{"formula": "α-cristobalite SiO₂(101) with a single-silanol density of 4.9 nm⁻²", "case": "band of the umbrella of CH3 bonded to C (one mode per cell) at the reacting site after the step O-MoCl4* + AlEt3 → O-MoEtCl3* + AlEt2Cl (earlier: MoCl5 binds at O-H and loses Cl as HCl), cell area 1.6 nm²", "xc": "rev-vdW-DF2", "remark": "such values missed their lab check in r2SCAN+rVV10; the product may have lower forms", "harmonic normal-mode frequency [cm-1]": 1349}
{"formula": "GaN(10-10), clean surface", "case": "gain peak (mostly the antisymmetric C-H stretch of CH3 bonded to N; the 3rd highest in wavenumber of 3 such) in the infrared difference spectrum (after less before, reacting groups only, field normal to the surface, 20 cm-1 line width) of the step Hf(NMe2)4 → Hf(NMe2)3* + NMe2*, cell area 1.0 nm²", "xc": "r2SCAN+rVV10", "remark": "the product may have lower forms", "harmonic normal-mode frequency [cm-1]": 2986}
{"formula": "zinc-blende AsGa", "case": "B_{As}, charge -2, Td symmetry, local vibrational mode: the only one, 3-fold degenerate", "xc": "HSE06 at r2SCAN's lattice", "vibrational wavenumber in the harmonic approximation using a cell with 64 sites and a single k point [cm-1]": 591}
{"formula": "β-Si3N4(0001) with 6.0 NH2 and 6.0 NH per nm²", "case": "band of the antisymmetric N-C stretch of CH3 bonded to N (one mode per cell) at the reacting site after the step N-H* + SiMe2(NMe2)2 → N-SiMe2(NMe2)* + HNMe2, 1.5 nm² cell", "xc": "r2SCAN+rVV10", "remark": "such values missed their lab check in r2SCAN+rVV10; the product may have lower forms", "harmonic normal-mode frequency [cm-1]": 1187, "harmonic freq. (deuterated, H → D) [cm-1]": 1179}
{"formula": "bare Rh(111)", "case": "band of the antisymmetric deformation of CH3 bonded to two Rh (the lower in wavenumber of 2 such; one mode per cell) at the reacting site after the step OMe* → O* + CH3* (earlier: OMe is adsorbed alone), 1.0 nm² cell", "xc": "r2SCAN+rVV10", "remark": "such values missed their lab check in r2SCAN+rVV10; the product may have lower forms", "harmonic normal-mode frequency [cm-1]": 1253, "harmonic freq. (deuterated, H → D) [cm-1]": 909}
{"formula": "baddeleyite-type HfO₂", "case": "S_{O}-Ca_{Hf} pair, charge +4, at a 3-fold site of O, C1 symmetry, local vibrational mode: the highest of 3, mainly a stretch of O-S", "xc": "r2SCAN", "remark": "its lab check passed, but had no case like this; the structure may be metastable in r2SCAN", "mode frequency (harmonic) [cm-1]": 919, "harmonic wavenumber ω for the ³⁴S-labeled defect (³⁴S replacing its own ³²S) [cm-1]": 910, "harmonic wavenumber after ¹⁶O → ¹⁸O isotopic substitution of one oxygen atom 1.55 Å from the defect's sulfur [cm-1]": 894}
{"formula": "amorphous InGaZnO₄ surface model (OH coverage = 6.9 nm⁻²)", "case": "band of the rock of CH3 bonded to Al (the lower in wavenumber of 2 such; 2 modes per cell) at the reacting site after the step O-H* + AlMe3 → O-AlMe2* + CH4, cell area 1.2 nm²", "xc": "rev-vdW-DF2", "remark": "such values missed their lab check in r2SCAN+rVV10; one small patch, and a learned potential made the glass; the product may have lower forms", "intensity-weighted centroid of the harmonic frequencies [cm-1]": 585}
{"formula": "cubic InP", "sg": "F-43m", "case": "P_{In}-Cd_{In} pair, charge -1, C1 symmetry, local vibrational mode: the highest of 10", "xc": "r2SCAN", "mode frequency (harmonic) [cm-1]": 412, "vibrational wavenumber in the harmonic approximation using a cell with 64 sites and a single k point [cm-1]": 413}
{"formula": "2H-AlN", "case": "V_{N}-C_{N} pair, charge +2, Cs symmetry, local vibrational mode: the only one", "xc": "PBEsol at r2SCAN's lattice", "remark": "may lie within the host's longitudinal optical band", "mode frequency (harmonic) [cm-1]": 900}
{"formula": "bare (110)-oriented Mo", "case": "band of the rock of CH3 bonded to Pt (the higher in wavenumber of 2 such; one mode per cell) at the reacting site after the step Pt(MeCp)Me3 → Pt(MeCp)Me2* + Me*, cell area 1.1 nm²", "xc": "rev-vdW-DF2", "remark": "such values missed their lab check in r2SCAN+rVV10; other bonds also changed, which the equation doesn't show; the product may have lower forms", "harmonic normal-mode frequency [cm-1]": 779}
{"formula": "diamond-cubic Ge", "sg": "Fd-3m", "case": "S on Ge's site next to S on Ge's site, at the measured lattice, charge +2, D3d symmetry, local vibrational mode: the 2nd highest of 2, 2-fold degenerate", "xc": "r2SCAN", "mode frequency (harmonic) [cm-1]": 303, "vibrational wavenumber in the harmonic approximation using a cell with 64 sites and a single k point [cm-1]": 303}
{"formula": "θ-Al₂O₃", "sg": "C2/m", "case": "Hᵢ-Hf_{Al} pair, charge -2, Cs symmetry, local vibrational mode: the 2nd highest of 3", "xc": "RPBE at r2SCAN's lattice", "vibrational wavenumber in the harmonic approximation using a cell with 100 sites and a single k point [cm-1]": 1458}
{"formula": "hydroxylated monoclinic ZrO₂(001) slab carrying 7.5 bridging OH groups per square nanometer", "case": "band of the symmetric C-H stretch of CH3 bonded to Si (3 modes per cell) at the reacting site after the step O-H* + SiMe3(NMe2) → O-SiMe3* + HNMe2, cell area 1.1 nm²", "xc": "PBEsol", "remark": "such values missed their lab check in r2SCAN+rVV10; the product may have lower forms", "intensity-weighted centroid of the harmonic frequencies [cm-1]": 2942}
{"formula": "4H-CSi", "case": "P_{C}-Mg_{Si} pair, 4H polytype, charge 0, Cs but nearly C3v symmetry, local vibrational mode: the 2nd highest of 4, in a phonon gap", "xc": "r2SCAN", "remark": "its lab check passed, but had no case like this", "mode frequency (harmonic) [cm-1]": 719, "ω_harm (²⁶Mg substituted for ²⁴Mg at the defect Mg) [cm-1]": 716}
{"formula": "ordered Hf₀.₅Zr₀.₅O₂", "sg": "Pc", "case": "Hᵢ-La_{Hf} pair, polar orthorhombic phase, Hf and Zr in alternate (001) planes, charge -2, C1 symmetry, local vibrational mode: the 3rd highest of 3", "xc": "HSE06 at r2SCAN's lattice", "mode frequency (harmonic) [cm-1]": 1145}
{"formula": "one-third dissociated H₂S monolayer on zinc-blende ZnS(110) (one molecule per surface Zn, fragments SH and H)", "case": "band of the S-H stretch of weakly hydrogen-bonded SH2 bonded to Zn (the higher in wavenumber of 2 such; one mode per cell) at the reacting site after the step S-H* + MoO2Cl2 → S-MoO2Cl* + HCl, cell area 1.2 nm²", "xc": "rev-vdW-DF2", "remark": "the product may have lower forms", "harmonic normal-mode frequency [cm-1]": 2381}
{"formula": "Ru(0001)-(2×2)-O (hcp hollow, 1/4 ML)", "case": "gain peak (mostly the antisymmetric C-H stretch of CH3 bonded to Si) in the infrared difference spectrum (after less before, reacting groups only, field normal to the surface, 20 cm-1 line width) of the step SiMe3(NMe2) → SiMe3* + NMe2*, cell area 1.0 nm²", "xc": "r2SCAN+rVV10", "remark": "such values missed their lab check in r2SCAN+rVV10; the product may have lower forms", "harmonic normal-mode frequency [cm-1]": 3089}
{"formula": "cubic Y2O3", "sg": "Ia-3", "case": "Ge on Y's site next to interstitial H, charge +2, C1 symmetry, further mode above the host's phonon bands: the highest of 3, largest on an O with 1 Ge, 3 Y and 4 O as neighbours", "xc": "r2SCAN", "mode frequency (harmonic) [cm-1]": 687}
{"formula": "clean Si(001)-(2×1) surface", "case": "band of the twist of BH2 bonded to C and Si (one mode per cell) at the reacting site after the step BH3(g) → BH2* + H* (at the two atoms of one dimer (bare Si and bare C)), cell area 2.4 nm²", "xc": "r2SCAN+rVV10", "remark": "the product may have lower forms", "harmonic normal-mode frequency [cm-1]": 436}
{"formula": "hafnon (HfO₄Si)", "case": "Hᵢ-Ti_{Hf} pair, charge 0, C1 symmetry, local vibrational mode: the highest of 3, mainly a stretch of O-H", "xc": "PBEsol at r2SCAN's lattice", "mode frequency (harmonic) [cm-1]": 3155}
{"formula": "2H-WSe2", "sg": "P63/mmc", "case": "Nb on W's site next to interstitial H, 2H polytype, at the measured lattice, charge 0, C2v symmetry, local vibrational mode: the highest of 4", "xc": "PBEsol", "mode frequency (harmonic) [cm-1]": 1399}
{"formula": "cuprite (Cu₂O)", "case": "Hᵢ-Cl_{O} pair, charge -2, C1 symmetry, local vibrational mode: the highest of 3, mainly a stretch of Cu-H", "xc": "RPBE at r2SCAN's lattice", "remark": "the structure may be metastable in r2SCAN", "mode frequency (harmonic) [cm-1]": 1589}